Computed values

the aqueous cleavage of the Si-O bond of SiF3-OB(OH)2 (a cluster model of borosilicate glass) by acid hydrolysis with H3O⁺, 3 further explicit waters, etchant at 1 mol/L, associative path | ωB97M-V/SMD//B3LYP-D4 (remark: this method missed its lab check; probably too high, as the hydronium must stay beside the bond) | electronic energy of the fourth transition state relative to the separated reactants (Si-O breaks and H transfer): -10.6 kJ/mol | electronic energy of the product complex relative to the isolated reactants: -32.6 kJ mol⁻¹
breakup of free RuO2(OH)2⁺ into the OH⁺ fragment ion and its neutral partner RuO2(OH) | ωB97M-V//ωB97X-D3(BJ) (remark: not checked against measurements) | ΔE_diss(0 K): 5.41 eV
wurtzite-structure Ga0.75Sc0.25N with 16.7% of its cation sites occupied by B, zero stress, single Ga28Sc12B8N48 SQS, homogeneous polarization switching via the nonpolar h-BN-like phase | r2SCAN meta-GGA (remark: the same calculation in r2SCAN+rVV10 missed its lab check; real films switch at far lower fields) | intrinsic coercive field from max. dE/dP along the path, forward switching: 24.6 MV/cm | intrinsic coercive field for backward switching, from the steepest slope of the energy path: 25.1 MV/cm
orthorhombic nickel monosilicide (NiSi) (Pnma), unsupported (010) film with a thickness of 0.5 nm, made, 3-layer slab at 300 K, current in the [100] direction | PBEsol on rescaled r2SCAN geometries (remark: not checked against measurements) | width-normalized ballistic conductance: 3.83 G₀/nm | ballistic Landauer conductance per cross-sectional area G/A: 0.594 ×10¹⁵ S/m² | specific ballistic conductance (G/A) divided by its bulk value: 0.908 | σ/σ_bulk (same constant τ): 0.526
gas-phase protolysis Pt(CH3)3Cp + CH3OH → Pt(CH3O)(CH3)2Cp + CH4 | transition-state theory with Eckart tunneling on PBE0-D3(BJ)//ωB97X-D3(BJ) (remark: the same calculation in ωB97M-V missed its lab check on rates) | log₁₀ of the second-order rate constant (cm³ molecule⁻¹ s⁻¹) in the infinite-pressure limit at 100 °C: -38.5 | log₁₀ of the second-order rate constant (cm³ molecule⁻¹ s⁻¹) in the infinite-pressure limit at 200 °C: -33.6 | log₁₀ of the second-order rate constant (cm³ molecule⁻¹ s⁻¹) in the infinite-pressure limit at 300 °C: -30.3 | log₁₀ of the second-order rate constant (cm³ molecule⁻¹ s⁻¹) in the infinite-pressure limit at 400 °C: -28.0
4H-silicon carbide (P63mc), magnesium substituting for silicon, 4H polytype, charge +1, spin 3/2, on the quasi-cubic site of Si, about C3v symmetry, nucleus: Mg with 4 C at 2.11 to 2.16 Å, part of the defect, 2.11 Å from the atom with the most spin | HSE06 hybrid DFT (remark: the isotropic part lacks core polarization) | magnesium-25 hyperfine interaction along the principal axis of weakest coupling: 11.4 MHz | intermediate-magnitude principal value of the ²⁵Mg hyperfine tensor: 11.4 MHz | ²⁵Mg principal hyperfine coupling constant of largest magnitude: 11.6 MHz
H-covered GaN(0001)-2×2 with N adatoms, neutral O atom on N's site, 1.05 nm² cell | rev-vdW-DF2//r2SCAN+rVV10 (remark: r2SCAN+rVV10 missed its lab check; the polar slab has an unscreened field) | E(layer 2) − E(layer 6): -0.62 eV | segregation energy from layer 6 to layer 4, negative if favorable: -0.26 eV
m-Hf0.5Zr0.5O2 (space group P21/c) with uncompensated oxygen vacancies at 6.25% of oxygen sites, 0 GPa, Hf16Zr16O60 quasirandom supercell, single configuration | r2SCAN+rVV10 (remark: not checked against measurements) | bulk modulus (Voigt–Reuss–Hill average): 162 GPa | arithmetic mean of the Voigt and Reuss shear moduli: 94 GPa